DFT results

Calculations on InPdTi(10-10) surface in #189 (4.4 Å slab) with DFT-HSE06 yield a computed band gap of 0.00 eV.
Calculations on BaSe3Si(001) surface in #12 (16.0 Å slab) with DFT-HSE06 yield a computed band gap of 3.20 eV.
With DFT-PBEsol, we obtain for AgAu8Pd2(100) surface in #12 (14.0 Å slab) a computed band gap of 0.00 eV.
With HISS, we obtain for AuBaScSe3 in #11 a computed band gap of 1.27 eV.
Calculations on GaPt5Zn4(101) surface in #123 (8.4 Å slab) with DFT-PBEsol yield a computed band gap of 0.00 eV.
Calculations on C2S2Ti3Zr in #156 with DFT-HSE06 yield a computed band gap of 0.00 eV.
With DFT-HSE06, we obtain for Ag4Zn2TiGeSe8 in C2 a computed band gap of 1.78 eV.
Calculations on an ultrathin sheet of CS2V2 in #164 (layer count 2) with PBEsol+DMFT yield a computed band gap of 0.00 eV.
With DFT-HSE06, we obtain for Pb2S3Sn(001) surface in #71 (12.4 Å slab) a computed band gap of 1.33 eV.
With DFT-PBEsol, we obtain for the (10-10) surface of K2AgNiBr6 in R-3 (4.2 Å film) (remark: doubtful: the gap is so narrow that the bands may be crossed or inverted) a computed band gap of 0.11 eV.
Calculations on Pb3SeTe2(010) surface in #59 (6.4 Å slab) with HSE12 yield a computed band gap of 1.81 eV.
Measurements on Ni3Sn4 (C2/m) find a band gap of 0 eV (metallic, no gap). Calculations on Ni3Sn4 in #2 with r2SCAN+rVV10 yield a computed band gap of 0.00 eV.
With DFT-HSE06, we obtain for B2GaP2Sb(11-20) surface in #156 (5.4 Å slab) a computed band gap of 0.00 eV.
Calculations on the (111) surface of La6In2N in Fm-3m (17.5 Å film) with r2SCAN+SOC yield a computed band gap of 0.00 eV.
With DFT-HSE06, we obtain for AlTe2Y6(10-10) surface in #189 (14.2 Å slab) a computed band gap of 0.00 eV.
With DFT-HSE06, we obtain for ordered Ga0.4Al0.6As(010) surface in #8 (8.0 Å slab) a computed band gap of 1.74 eV.
With WC, we obtain for the (10-10) surface of HfZr2Ru3 in P-3m1 (3.9 Å film) a computed band gap of 0.00 eV.
With DFT-HSE06, we obtain for the (110) surface of Sc2RuCo in P4/mmm (8.8 Å film) a computed band gap of 0.00 eV.
With DFT-HSE06, we obtain for Mg4NiO5(100) surface in #12 (12.8 Å slab) a computed band gap of 0.45 eV.
Calculations on AsCNbTi(11-20) surface in #164 (4.9 Å slab) with DFT-HSE06 yield a computed band gap of 0.00 eV.
With DFT-HSE06, we obtain for a (101) film of BaMgAu (about 12 Å thick (on the ordered crystal's own axes)) a computed band gap of 0.00 eV.
Calculations on Co2Ti3W in #123 with DFT-HSE06 yield a computed band gap of 0.00 eV.
Calculations on CdSe4TeZn4(010) surface in #44 (4.1 Å slab) with DFT-HSE06 yield a computed band gap of 2.38 eV.
Calculations on an ultrathin sheet of GeRhTe3 in #148 (thickness 1 layer) with HSE06+D3 yield a computed band gap of 1.04 eV.
Calculations on GeNbNi in #139 with optB86b-vdW yield a computed band gap of 0.00 eV.
With DFT-PBEsol, we obtain for CdZn2Te3 in Imm2 a computed band gap of 0.96 eV.
Experiment gives GaHO2 (α, Pnma) an optical gap of 5.27 eV (direct allowed transition, sol-gel dip-coated film on quartz, UV-VIS absorption). Calculations on diaspore-type GaHO2 with HSE12 yield a computed band gap of 6.02 eV.
Calculations on N2ScY(001) surface in #141 (13.9 Å slab) with DFT-HSE06 yield a computed band gap of 1.03 eV.
Calculations on Al2Hf3Nb in #164 with DFT-HSE06 yield a computed band gap of 0.00 eV.
With DFT-HSE06, we obtain for the (010) surface of Au4Sn2Bi3 in C2/m (6.3 Å film) a computed band gap of 0.00 eV.
With r2SCAN+D3(BJ), we obtain for Al4As2GaN3 in #1 a computed band gap of 1.51 eV.
Calculations on AgCrFO3 in #12 with HSEsol yield a computed band gap of 3.23 eV.